Formula & Symmetry & Functional & G-modulus [GPa] & Tensile modulus [GPa] & observed \\
\hline
A15 tungsten & - & DFT (r2SCAN) & 145 & 377 & W (Im-3m): shear modulus = 150 GPa (soft); W (bcc, Im-3m): Young's modulus = 407 GPa (293 K) \\
TlCu(SO4)(OH) & P21/m & r²SCAN+U+rVV10 & 15 & 40 & - \\
3R-CCl$_2$Lu$_2$ & - & r²SCAN+rVV10 & 29 & 72 & - \\
Mg$_2$N$_3$V & Cmc2$_1$, no. 36 & r²SCAN+rVV10 & 55 & 145 & - \\
Al$_3$C$_4$Y$_5$ & P4/mbm, no. 127 & r²SCAN+rVV10 & 80 & 193 & - \\
AlMoO$_7$V & Pnma, no. 62 & r²SCAN+U & 41 & 106 & - \\
ZrNi4Sn & F-43m & DFT-PBEsol & 72 & 191 & - \\
InReTi$_2$ & Fm-3m, no. 225 & DFT (r2SCAN) & 65 & 174 & - \\
CdN$_3$Ti$_4$ & P6$_3$/mmc, no. 194 & DFT (LDA) & 115 & 291 & - \\
SbSc$_3$Se$_2$ & C2/c, no. 15 & DFT (r2SCAN) & 46 & 116 & - \\
AlHf$_4$N$_3$ & P6$_3$/mmc, no. 194 & DFT (r2SCAN) & 135 & 333 & - \\
Rh$_4$Sb$_3$Sn & Pm, no. 6 & DFT (r2SCAN) & 62 & 163 & - \\
Nb5S8 & P63/mmc & DFT (r2SCAN) & 64 & 156 & - \\
Sr$_2$Sb$_2$O$_7$ (strontium pyroantimonate) & Imma, no. 74 & r²SCAN+rVV10 & 90 & 225 & - \\
MnRu$_6$Si$_5$ & P-3m1, no. 164 & DFT (r2SCAN) & 117 & 307 & - \\
SbSc$_5$Te$_4$ & I4/m, no. 87 & r²SCAN+rVV10 & 35 & 90 & - \\